Ga2O3 in R-3 (-2.4% uniaxial strain along [0001]) was studied in PBEsol, where its energy relative to the unstrained cell equals 4.105 meV/atom and its uniaxial stress, positive in tension equals -5.382 GPa.

cubic HgCsBr₃ in Pm-3m (uniaxial strain ε = -3% along [111]) was studied in r²SCAN, where its energy relative to the unstrained cell equals 2.594 meV/atom and its uniaxial stress, positive in tension equals -0.772 GPa.

Within SevenNet-0 (machine-learned potential), monoclinic SiGe in Pm (+1.6% strain along [010], no Poisson relaxation) is found to have an energy relative to the unstrained cell of 1.883 meV/atom and a uniaxial stress, positive in tension of 1.721 GPa.

Within PET-OMat-S (machine-learned potential), LiMnPO4 in Pnma (+2.4% biaxial strain in the (001) plane, other dimensions held) is found to have an energy relative to the unstrained cell of 7.714 meV/atom and a mean in-plane stress, positive in tension of 4.359 GPa.

trigonal W₃TaS₆Te₂ in P3m1 (uniaxial strain ε = +1.5% along [1-100]) was studied in PBE+D3(BJ), where its energy relative to the unstrained cell equals 1.704 meV/atom and its uniaxial stress, positive in tension equals 1.717 GPa.

orthorhombic Ni₃B in Pnma (uniaxial strain ε = -2.4% along [010]) was studied in PET-OMat-S (machine-learned potential), where its energy relative to the unstrained cell equals 3.473 meV/atom and its uniaxial stress, positive in tension equals -5.080 GPa.

Within EAM (force field), tetragonal Cu₄Ag₂PtNi in P4/mmm ((001) plane strained biaxially by +1.2%) is found to have an energy relative to the unstrained cell of 0.791 meV/atom and a mean in-plane stress, positive in tension of 0.805 GPa.

4H-Ge in P6₃/mmc ((0001) plane strained biaxially by +2%) was studied in Tersoff (force field), where its energy relative to the unstrained cell equals 9.984 meV/atom and its mean in-plane stress, positive in tension equals 3.411 GPa.

CaCu5-type Ni₅La ((0001) plane strained biaxially by +1.6%) was studied in PET-OMat-S (machine-learned potential), where its energy relative to the unstrained cell equals 4.943 meV/atom and its mean in-plane stress, positive in tension equals 3.418 GPa.

Within PET-OMat-S (machine-learned potential), orthorhombic CdMg₃N₂I₂ in Cmm2 (+2.4% strain along [010], no Poisson relaxation) is found to have an energy relative to the unstrained cell of 4.592 meV/atom and a uniaxial stress, positive in tension of 2.628 GPa.

TaNbP4 in Cm (+3.6% uniaxial strain along [100]) was studied in AM05, where its energy relative to the unstrained cell equals 20.71 meV/atom and its uniaxial stress, positive in tension equals 11.66 GPa.

Within PBEsol+D3(BJ)-ATM, zinc-blende HgSe in F-43m (+2.4% biaxial strain in the (111) plane) is found to have an energy relative to the unstrained cell of 8.502 meV/atom and a mean in-plane stress, positive in tension of 2.046 GPa.

rutile TiO₂ in P4₂/mnm ((001) plane strained biaxially by -0.5%) was studied in PET-OMat-S (machine-learned potential), where its energy relative to the unstrained cell equals 0.559 meV/atom and its mean in-plane stress, positive in tension equals -1.680 GPa.

Within EAM (force field), hcp Ru in P63/mmc (+1% biaxial strain in the (0001) plane) is found to have an energy relative to the unstrained cell of 2.700 meV/atom and a mean in-plane stress, positive in tension of 1.731 GPa.

Ni4SiGe3 in Pm (-2.4% biaxial strain in the (100) plane) was studied in r²SCAN (remark: doubtful), where its energy relative to the unstrained cell equals 11.14 meV/atom.

Within LDA, Sr2ZnMoO6 in Fm-3m (+1% uniaxial strain along [001]) is found to have an energy relative to the unstrained cell of 0.590 meV/atom and a uniaxial stress, positive in tension of 1.684 GPa.

hexagonal Pt₃Ru₅ in P-6m2 ((0001) plane strained biaxially by +1%) was studied in MACE-MPA-0 (machine-learned potential), where its energy relative to the unstrained cell equals 5.450 meV/atom and its mean in-plane stress, positive in tension equals 5.834 GPa.

Within GFN1-xTB (tight binding), B3 AlP ((110) plane strained biaxially by +0.5%) is found to have an energy relative to the unstrained cell of 0.472 meV/atom and a mean in-plane stress, positive in tension of 0.671 GPa.

Within PET-OMAD-S (machine-learned potential), tetragonal GeTiO₄ in P-42₁m ((001) plane strained biaxially by -0.8%) is found to have an energy relative to the unstrained cell of 1.331 meV/atom and a mean in-plane stress, positive in tension of -2.734 GPa.

Within PBE, monoclinic ZnMg₅O₆ in C2/m ((001) plane strained biaxially by +1%) is found to have an energy relative to the unstrained cell of 1.690 meV/atom and a mean in-plane stress, positive in tension of 2.988 GPa.

Within PET-OMat-S (machine-learned potential), WTiSi2 in Pmc21 (+3% biaxial strain in the (001) plane, other dimensions held) is found to have an energy relative to the unstrained cell of 32.90 meV/atom and a mean in-plane stress, positive in tension of 11.26 GPa.

Within PET-MAD-S 1.6 (machine-learned potential), trigonal Mo₄WZrN₆ in P3m1 (uniaxial strain ε = -2.4% along [1-100]) is found to have an energy relative to the unstrained cell of 6.688 meV/atom and a uniaxial stress, positive in tension of -8.765 GPa.

A 2D slab of Sc₄COCl₄ (both in-plane lattice constants changed by +0.75%) was studied in PET-MAD-S 1.6 (machine-learned potential), where its energy relative to the unstrained cell equals 1.065 meV/atom and its mean in-plane stress, positive in tension equals 1.156 N/m.

Within PW91, hexagonal InCu₂Ag₃ in P-6m2 ((0001) plane strained biaxially by +3%) (remark: doubtful) is found to have an energy relative to the unstrained cell of 14.16 meV/atom.